Simulation summary

compound	system	theory	remark	result
Si0.5Ge0.5(100)-(2×1), with one Cl on each dimer atom	etch step H(g) → H (on the site's neighbour Si), with none of the surface's bonds parted (the first reaction of H• near the Si-Si back bond of (*Si)2SiCl2; once the site has reacted with 1 Cl2), near the site: one Si that starts bonded to Si at 2.33, Si at 2.35, Si at 2.35 and Ge at 2.41 Å, 1.22 nm² cell	r²SCAN+rVV10	this method missed its lab check on barriers; another bond may react more easily; includes the strain of a crowded layer; one random arrangement of the alloy; semilocal DFT tends to lower or remove radicals' barriers; the saddle may be that of another motion	activation barrier relative to the adsorbed reactants 0.09 eV; transition-state energy relative to the separated reactants 0.02 eV; reverse barrier height 0.85 eV; overall forward barrier (maximum energy rise between any two states in reaction order) 0.09 eV
hydroxylated monoclinic HfO₂(001) surface with a bridging OH density of 7.6 nm⁻²	reaction O-H* + AlCl3 → O-AlCl2* + HCl (first ligand exchange), surface supercell of 1.06 nm²	ωB97M-V//r²SCAN+rVV10	r2SCAN+rVV10 missed its lab check on barriers	activation barrier relative to the adsorbed state 1.09 eV; transition-state energy relative to the separated reactants -1.93 eV; reverse activation energy from an intermediate 0.82 eV
Ge(111) with every top Ge atom bearing a single H	etch step (*Ge)3GeI + I2(g) → (*Ge)2GeI2 + *GeI (I2 breaking the Ge-Ge back bond), cell area 1.25 nm²	HSE06-D3(BJ)//r²SCAN+rVV10 with a ωB97M-V cluster correction	r2SCAN+rVV10 missed its lab check on barriers; a lower path may exist; other bonds change too	activation barrier relative to the adsorbed state 2.06 eV; transition-state energy relative to the separated reactants 1.70 eV; largest cumulative energy rise between any state and a later one on the reaction pathway 2.06 eV
α-quartz SiO₂(101̄0) hydroxylated with 7.6 vicinal silanols per square nanometre	reaction O-H* + SiH3(NiPr2) → O-SiH3* + HNiPr2 (first ligand exchange), surface supercell of 1.31 nm²	rev-vdW-DF2//r²SCAN+rVV10	r2SCAN+rVV10 missed its lab check on barriers	activation energy from an intermediate 0.15 eV; transition-state energy relative to the separated reactants -0.51 eV; backward barrier, largest climb from a minimum to a saddle 0.37 eV; energetic span δE, max(E_j − E_i) with state j after state i, desorption included 0.29 eV
H-covered Si(111) with one adatom bound to each topmost Si	etch step (*Si)3Si(OCH3) + HCl(g) → (*Si)2SiCl(OCH3) + *SiH (HCl breaking the Si-Si back bond), in-plane cell area of 1.15 nm²	r²SCAN+rVV10	this method missed its lab check on barriers	activation barrier relative to the adsorbed reactants 1.79 eV; transition-state energy relative to the separated reactants 1.44 eV; reverse barrier height 1.58 eV
β-Si₃N₄(0001) with respective NH₂ and NH surface densities of 6.0 and 6.0 nm⁻²	reaction N-AlMe(NH2)* + NH3 → N-Al(NH2)2* + CH4 (co-reactant's ligand exchange; following N-H* + AlMe3 → N-AlMe2* + CH4 and then N-AlMe2* + NH3 → N-AlMe(NH2)* + CH4; the grafted Al is bonded to one N and two NH2 of the surface), simulation cell of area 1.50 nm²	rev-vdW-DF2//r²SCAN+rVV10	r2SCAN+rVV10 missed its lab check on barriers	energy barrier relative to the adsorbed reactants 1.52 eV; transition-state energy relative to the separated reactants 1.11 eV; reverse activation barrier from an intermediate 2.20 eV
hydroxylated α-Al₂O₃(0001) with 15.3 bridging OH/nm²	reaction O-AlMeCl* + O3 → O-AlCl(OOOMe)* (oxidant's insertion; following O-H* + AlMe2Cl → O-AlMeCl* + CH4; the grafted Al is bonded to one O and two OH of the surface), surface supercell of 1.37 nm²	HSE06-D3(BJ)//r²SCAN+rVV10	not checked against measurements; a barrierless path may exist; a higher saddle may lie on the way; its electronic state is in doubt; one determinant describes ozone poorly; the saddle covers only a later part of the step	energy barrier measured from the start of the path 0.20 eV